crystal & symmetry & system & theory & remark & E$_f$ [eV/atom] \\
\hline
TaW$_3$S$_4$Se$_4$ & Imm2, No. 44 & - & r2SCAN+D3(BJ)+SOC & doubtful: it includes the strain energy of another functional's geometry & -0.85 \\
FePt$_2$Rh & I$\bar{4}$m2, No. 119 & - & hybrid DFT (HSE06) & doubtful: it includes the strain energy of another functional's geometry & -0.35 \\
PbHgS$_2$ & P3m1, No. 156 & - & RPA@r2SCAN & - & -0.44 \\
SiTe & Cmc2$_1$, No. 36 & input geometry: Cmc2_1, No. 36 & RPA@r2SCAN & - & -0.04 \\
Co$_4$PtSi$_5$ & P4/m, No. 83 & - & SevenNet-l3i5 (machine-learned potential) & - & -0.38 \\
InAlPSb & P$\bar{4}$m2, No. 115 & - & WC & - & -0.19 \\
WTiMoS$_6$ & P3m1, No. 156 & - & r2SCAN+D3(BJ) & - & -1.15 \\
InScN$_2$ & P$\bar{3}$m1, No. 164 & P$\bar{3}$m1 site ordering, fraction of unlike pairs = 25% & AM05 & doubtful: it includes the strain energy of another functional's geometry & -0.83 \\
EuNi$_{10}$Ga$_3$ & Fmm2, No. 42 & - & PBE+U & - & -0.28 \\
NaCaIrH$_6$ & P4/nmm, No. 129 & - & RPA@r2SCAN & - & -0.55 \\
CsLiInBi & R3m, No. 160 & - & DFT (PBEsol) & - & -0.34 \\
CoPtNi2Si4 & I4mm & - & DFT (PBEsol) & - & -0.42 \\
Al$_5$As$_4$P & I$\bar{4}$, No. 82 & - & PET-OMAD-S (machine-learned potential) & - & -0.46 \\
InGa3N2As2 & Cmm2 & - & DFT (PBEsol) & - & -0.08 \\
Lu4GeAsSe2 & P2/m & - & OFR2 & doubtful: it includes the strain energy of another functional's geometry & -1.58 \\
UAsS & I4/mmm, No. 139 & - & MACE-MPA-0 (machine-learned potential) & - & -1.10 \\